DFT results

Crystal; Symmetry; Case; Method; Result
Ga₁₂NiPr₂(113) surface; P4/nbm; spin-paired calculation; r2SCAN meta-GGA; specific surface energy 1.01 J/m2
Bi₂Pt₃S₂; I2₁3; -; HSE06 hybrid DFT; theoretical band gap Eg 0.00 eV